Calculated properties

pyrrole adsorbed on α-cristobalite SiO2(101) with 2.4 OSiMe3 and 2.4 OH per nm², coverage 0.61 per nm², intact
functional: r2SCAN+rVV10
remark: one of several forms of this termination
net Bader charge on the adsorbate: 0.01 e
vacuum level shift on adsorption: 0.23 eV

gaseous ReF5, name: rhenium pentafluoride
functional: B2GP-PLYP-D3(BJ)//ωB97X-D3(BJ)
remark: the singlet is spin-contaminated, so the true gap is probably about twice this
electronic energy of the singlet relative to the triplet: 0.39 eV

monoclinic P21/c Hf0.5Zr0.5O2 co-doped with Y (6.25%) and Ta (6.25%) on the cation sublattice, 0% biaxial strain relative to the polar phase's (001) plane, lowest-energy orientation for this phase, one Hf14Zr14Y2Ta2O64 SQS cell
functional: PBEsol
remark: not checked against measurements
shortest edge of the pseudocubic cell: 5.044 Å
middle edge of the pseudocubic cell: 5.247 Å
longest edge of the pseudocubic cell: 5.276 Å

reaction RuO(Cp)* → Ru(Cp)* + O* on Ru(0001)
functional: harmonic transition-state theory on r2SCAN+rVV10//rev-vdW-DF2
remark: the same calculation in rev-vdW-DF2 missed its lab check on barriers
log10 of the forward rate constant in s⁻¹ (200 °C): 11.0
log10 of the forward rate constant in s⁻¹ (300 °C): 11.3
log10 of the forward rate constant in s⁻¹ (400 °C): 11.5
log10 of the backward rate constant in s⁻¹ (300 °C, per site at unit coverages): 4.7

vacant O site near the boundary between non-crystalline HfO2 and non-crystalline InGaZnO4, 1.1 Å into the a-HfO2 from interface 1
functional: HISS
remark: one site in one model; one charge is only metastable; a nearby site is lower; a lower state of another sort isn't counted; a lower structure may be missing; the same calculation in HSE06 missed its lab check
transition level above valence band of amorphous InGaZnO4 (+2/+1): 3.92 eV

tantalum metal (Ta) (space group Im-3m), single-crystalline, (111) top surface, I ∥ [10-1], specularity parameter p = 0 at all surfaces
functional: r2SCAN + a Boltzmann size-effect model
thin-film resistivity at 295 K (5 nm thick): 17.9 μΩ cm
thin-film resistivity at 295 K (10 nm thick): 15.8 μΩ cm
thin-film resistivity at 295 K (20 nm thick): 14.8 μΩ cm

tricarbonyl(1,3-cyclohexadiene)ruthenium adsorbed on bare α-MoO3(010), adsorbed as the whole molecule, 0.77 per square nanometre
functional: RPBE-D3//r2SCAN+rVV10
remark: not checked against measurements; the gap nearly closes, so it's sensitive to the cell and method
adsorption energy (negative if bound): -0.48 eV

the gas-phase dissociative electron attachment e⁻ + SiFCl → SiCl + F⁻
functional: r2SCAN-D4//ωB97X-D3(BJ)
remark: not checked against measurements
thermochemical threshold energy at 0 K: 2.96 eV

gallium(III) arsenide (GaAs) (space group F-43m), ordered alloy formed by replacing 1 out of every 8 Ga atoms with Cd, F-43m Ga7CdAs8 cell, zero net charge, [111] tensile loading, transverse and shear stresses relaxed
functional: r2SCAN
true tensile stress (at 1% tensile strain): 0.97 GPa
true tensile stress (at 2.5% tensile strain): 2.47 GPa
true tensile stress (at 5% tensile strain): 4.92 GPa
true tensile stress (at 7.5% tensile strain): 7.32 GPa
true tensile stress (at 10% tensile strain): 9.40 GPa
true tensile stress (at 12.5% tensile strain): 10.9 GPa

a-Al2O3/a-InGaZn4O7 stack, added Si atom (bonded to 4 O at 1.58 to 1.67 Å; 3.4 Å into the amorphous InGaZn4O7 from the interface) at Si on Zn's site with added H (charge +1; 2.6 Å into the amorphous InGaZn4O7 from the interface) in a stack
functional: r2SCAN ΔSCF on HSE06 geometries
remark: atoms' shifts narrowly missed their lab check; one small model of the interface; includes a wider rearrangement of the stack
core-level Si 2p binding energy (from the valence band maximum of amorphous InGaZn4O7, calibrated to one measured line): 101.36 eV

reaction MoH2(Cp)* → MoH(Cp)* + H* on Mo(321)
functional: rev-vdW-DF2
remark: this method missed its lab check; the barrier may be far too high, as the path may not begin at the reactant's lowest pose
activation barrier from the adsorbed reactant: 0.41 eV

IGZO (InGaZnO4) (space group P2/m), indium vacancy complexed with a gallium antisite on the zinc site (V_In–Ga_Zn), Ga and Zn ordered in rows, charge -2, on the In site with 6 O at 2.15 to 2.21 Å, atom: O with 1 Zn at 1.88 Å and 2 In at 2.06 Å, 2.4 Å from the defect
functional: HSE06 ΔSCF on r2SCAN geometries
remark: such values missed their lab check
core-level O 1s binding-energy shift (relative to the same site in the perfect crystal): -1.63 eV
core-level O 1s binding-energy shift (relative to the mean over O's sites in the perfect crystal): -1.87 eV

BaSnO3 with the perovskite structure, epitaxial (001) film, -3% in-plane biaxial strain, I4/mcm symmetry, axes a_pc ≤ b_pc
functional: r2SCAN+rVV10
remark: not checked against measurements
lattice constant a: 3.997 Å
lattice constant b: 3.997 Å
lattice constant c: 4.219 Å
volume per formula unit: 67.41 Å³
mean bond angle at the anions that join octahedra: 173.0 degrees

a-InGaZnO (In:Ga:Zn = 2:2:1), Ga atom (bonded to 4 O; 3.47 Å from the defect) at interstitial H (charge -1; as a hydroxyl; nearest metals Zn at 2.4 Å, In at 2.7 Å, In at 2.8 Å, Ga at 2.9 Å and In at 3.1 Å)
functional: HSE06 on r2SCAN geometries
remark: such values missed their lab check; a learned potential made the glass; metals trap two of the electrons, and in HSE06 such forms are almost never as stable as charge +1
quadrupole coupling C_Q of ⁷¹Ga: -14.1 MHz

gaseous bis(1-dimethylamino-2-methyl-2-propoxo)germanium (Ge(dmamp)2), O atom (bonded to C and Ge; O-C 1.41 Å, O-Ge 1.85 Å), in the isolated-molecule limit
functional: r2SCAN on r2SCAN+rVV10 geometries
Bader charge of O (ground state): -1.22 e
Bader charge of O (with the core hole, counting its charge): -0.72 e

Ti-doped wurtzite Al0.75Sc0.25N with Ti on 18.8% of cation sites and charge-compensating vacancies on 6.25% of cation sites, no applied stress, one SQS realization with cell contents Al24Sc12Ti9N48
functional: HSE06
remark: this method missed its lab check
theoretical band gap (counting any defect levels): 2.95 eV

gas-phase reaction Si5H12 → Si(SiH3)3 + SiH3
functional: r2SCAN-D4//PBE0-D3(BJ)
bond dissociation enthalpy at 298 K: 283.1 kJ/mol

surface-hydroxylated m-HfO2(-111) (2.3 OH_t and 2.3 OH_br per nm²), C atom (bonded to 3 H and N; one of 4 alike) of intact adsorbed SiMe2(NMe2)2, θ = 0.76 nm⁻²
functional: HSE06 ΔSCF on r2SCAN+rVV10 geometries
remark: not checked against measurements
core-level C 1s binding-energy shift (relative to C bonded to 3 H and N in gaseous SiMe2(NMe2)2): -0.49 eV

BN (space group F-43m), interstitial Ni
functional: r2SCAN
Bader charge of the Ni atom (defect charge +2): 0.83 e
Bader charge of the Ni atom (defect charge +1): 0.32 e
Bader charge of the Ni atom (defect charge 0): 0.21 e
Bader charge of the Ni atom (defect charge -2): 0.14 e

gaseous SnOF, name: fluorooxotin
functional: B2GP-PLYP-D3(BJ)//ωB97X-D3(BJ)
remark: not checked against measurements; a ground state's spin is unsure
adiabatic ionization energy: 9.99 eV

Ga2O3 (amorphous), Ga atom (bonded to 4 O; 3.99 Å from the defect) at interstitial H (charge +1; as a hydroxyl; nearest metals Ga at 2.3 Å, Ga at 2.4 Å, Ga at 2.4 Å, Ga at 2.8 Å and Ga at 3.0 Å)
functional: r2SCAN
remark: not checked against measurements; a learned potential made the glass; without the cell's charged background, about 0.2 eV higher per unit of positive charge; with the core hole its sign may differ
initial-state Ga 1s binding-energy shift (relative to its element's mean in the defect-free film): 0.32 eV
initial-state Ga 1s binding-energy shift (relative to the same atom without the defect): 0.06 eV

a-InGaZnO (In:Ga:Zn = 3:2:1), O atom (bonded to 3 In and 1 Ga at 1.94 to 2.24 Å), melt-quench model no. 2, without defects
functional: r2SCAN with semicore states
remark: such values missed their lab check; a learned potential made the glass
quadrupole coupling C_Q of ¹⁷O: 2.25 MHz

a-Al2O3 with a surface OH coverage of 7.2 per nm², reaction O-H* + HfI4 → O-HfI3* + HI, A = 1.11 nm², P = 10 Pa
functional: transition-state theory on optB88-vdW//r2SCAN+rVV10
remark: r2SCAN+rVV10 missed its lab check on sticking probabilities; a higher saddle may lie on the way; a lower path may exist; includes a surface proton's move; one patch of a glass that a learned potential made; other bonds change too; the slab has a lower form
log10 of the net rate per site in s⁻¹, ignoring competing reactions (150 °C): 2.8
log10 of the net rate per site in s⁻¹, ignoring competing reactions (250 °C): 3.9
log10 of the net rate per site in s⁻¹, ignoring competing reactions (350 °C): 3.9
log10 of the net rate per site in s⁻¹, ignoring competing reactions (450 °C): 3.9

lutetium-doped wurtzite AlN (41.7% of cation sites), zero external stress, single Al28Lu20N48 SQS cell, concerted ferroelectric switching via layered hexagonal geometry
functional: r2SCAN+rVV10
remark: this method missed its lab check; real films switch at far lower fields
intrinsic coercive field from the path's steepest slope (forward): 14.5 MV/cm
intrinsic coercive field from the path's steepest slope (backward): 16.6 MV/cm